Calculated properties

Q: What does SevenNet-l3i5 (machine-learned potential) give for Ca₃SeO₆ (R-3)?
A: The lowest zone-center optical phonon frequency (negative if imaginary) is 137.9 cm-1.

Q: What does PET-OMat-S (machine-learned potential) give for Ba₂Fe₃O₅ (Cmmm) (remark: doubtful: it relaxed to a cell whose proportions differ from the given one's by over 8%)?
A: The lowest zone-center optical phonon frequency (negative if imaginary) is -99.51 cm-1.

Task: estimate the DFT (r2SCAN) result for BaCa2Sn4 (Immm).
Answer: lowest zone-center optical phonon frequency (negative if imaginary) 38.24 cm-1

Task: estimate the DFT-PBEsol result for ZrTaHf₆ (Amm2).
Answer: lowest zone-center optical phonon frequency (negative if imaginary) 31.25 cm-1

Q: What does DFT-PBEsol give for Ni3Sb (I4/mmm)?
A: The lowest zone-center optical phonon frequency (negative if imaginary) is 155.0 cm-1.

Task: estimate the PET-OMat-S (machine-learned potential) result for Hf₂Co (I4/mcm).
Answer: lowest zone-center optical phonon frequency (negative if imaginary) 77.64 cm-1

Task: estimate the r2SCAN+D3(BJ) result for C5H7N11O6 (P-1) (at 2 GPa).
Answer: lowest zone-center optical phonon frequency (negative if imaginary) 51.63 cm-1

When unstrained TiO2 (anatase, I41/amd) is measured, the electronic permittivity is 6.25 (at 600 nm), the refractive index is 2.49 (visible) and the size of the birefringence is 0.073 (at 589 nm, uniaxial negative).
Q: What does DFT-PBEsol give for anatase (TiO₂) (+1% equibiaxial strain in (001))?
A: The lowest zone-center optical phonon frequency (negative if imaginary) is 121.3 cm-1, the mean clamped-ion dielectric constant is 6.754, the isotropically averaged refractive index n(λ → ∞) is 2.599 and the birefringence n_∥ − n_⊥ relative to the optic axis is -0.103.

Q: What does PET-MAD-S 1.6 (machine-learned potential) give for Zr₄InGaC₂ (R-3m)?
A: The lowest zone-center optical phonon frequency (negative if imaginary) is 52.04 cm-1.

Task: estimate the SevenNet-0 (machine-learned potential) result for MgZrNi2Sb2 (R3m).
Answer: lowest zone-center optical phonon frequency (negative if imaginary) 80.07 cm-1

Q: What does DFT (LDA) give for CS2 (P42/mnm) (at 4.5 GPa)?
A: The lowest zone-center optical phonon frequency (negative if imaginary) is 92.90 cm-1.

Task: estimate the hybrid DFT (HSE06) result for TiZnGa (P63/mmc).
Answer: lowest zone-center optical phonon frequency (negative if imaginary) 68.64 cm-1

Task: estimate the DFT-PBEsol result for La2Pt2In (P4/mbm).
Answer: lowest zone-center optical phonon frequency (negative if imaginary) 42.35 cm-1

Q: What does MACE-MPA-0 (machine-learned potential) give for LaZnSbS (R-3m)?
A: The lowest zone-center optical phonon frequency (negative if imaginary) is 32.98 cm-1.

Task: estimate the PET-OMat-S (machine-learned potential) result for B₄NP₂Sb (P3m1).
Answer: lowest zone-center optical phonon frequency (negative if imaginary) 77.39 cm-1

Q: What does DFT-PBEsol give for fluorite-type TiH₂ ([110] axis strained uniaxially by +1%)?
A: The lowest zone-center optical phonon frequency (negative if imaginary) is 1128 cm-1.

Task: estimate the PET-MAD-S 1.6 (machine-learned potential) result for ordered MgSe₀.₈Te₀.₂ (R3m).
Answer: lowest zone-center optical phonon frequency (negative if imaginary) 32.73 cm-1

Task: estimate the DFT-PBEsol result for Rb₂TiWN₄ (I-4).
Answer: lowest zone-center optical phonon frequency (negative if imaginary) 51.41 cm-1, mean clamped-ion dielectric constant 6.852 and isotropically averaged refractive index n(λ → ∞) 2.618

Task: estimate the PET-OMat-S (machine-learned potential) result for Ni₉ZnSi₂ (P4/mmm).
Answer: lowest zone-center optical phonon frequency (negative if imaginary) 105.1 cm-1

Task: estimate the PET-OMat-S (machine-learned potential) result for FeCo₂Zn₃ (Cmmm).
Answer: lowest zone-center optical phonon frequency (negative if imaginary) 132.5 cm-1

Q: What does DFT-PBEsol give for TaRuCo₂ (P4/mmm) ([100] axis strained uniaxially by +1.2%)?
A: The lowest zone-center optical phonon frequency (negative if imaginary) is 141.5 cm-1.

Q: What does SevenNet-0 (machine-learned potential) give for B₅N₂P₂Sb (R3m) (remark: doubtful: it relaxed to a cell whose proportions differ from the given one's by over 8%)?
A: The lowest zone-center optical phonon frequency (negative if imaginary) is -304.8 cm-1.

Task: estimate the PET-OMat-S (machine-learned potential) result for Ca2Pt2Ga (Immm).
Answer: lowest zone-center optical phonon frequency (negative if imaginary) 88.18 cm-1

Task: estimate the PET-MAD-S 1.6+D3(BJ) (machine-learned potential) result for C₂H₆N₄Se₂ (P2₁/c) (3 GPa).
Answer: lowest zone-center optical phonon frequency (negative if imaginary) 69.81 cm-1